First-principles data

Crystal  Symmetry  System  Method  Remark  Result
tetragonal yttrium scandium indium nitride YScInN3  #129  -  PET-OMAD-S+D3(BJ) (machine-learned potential)  -  lowest ω_opt(Γ) (< 0 if imaginary) 84.52 cm⁻¹
trigonal TiMo3C2N2  #156  neutral hydrogen interstitial, 32-atom cell  PBEsol  -  density of states N(E) averaged over approximately EF ± 0.4 eV 0.377 states/eV per atom; spin polarisation of the electronic states near the Fermi level -3.48 %; net spin magnetic moment per cell 1.46 μ_B; largest local magnetic moment (spin contribution) 0.218 μ_B
orthorhombic strontium titanium niobium boride Sr2TiNbB8  #71  -  TM  -  density of states N(E) averaged over approximately EF ± 0.4 eV 0.307 states/eV per atom
ScSbSeTe2  -  two-dimensional crystal  N12  -  ionisation energy 4.8 eV
orthorhombic vanadium cobalt arsenide VCoAs  #62  (001) face, 3.4 Å film  LDA  doubtful: it includes the strain energy of another functional's geometry  surface energy γ 2.2 J m-2
LaYOs4  F-43m  -  HSE06  -  density of states N(E) averaged over approximately EF ± 0.4 eV 0.766 states/eV per atom
InGa2Al2N5  Imm2  neutral In-on-Ga antisite, 30-atom cell, from the pure elements  r2SCAN  -  defect formation enthalpy ΔHf 1.4 eV
monoclinic barium platinum arsenide BaPt4As6  #15  arsenic-site silicon (site 1 of 3), 8.33% Si  rev-vdW-DF2  -  calculated electronic gap between occupied and empty levels 0.000 eV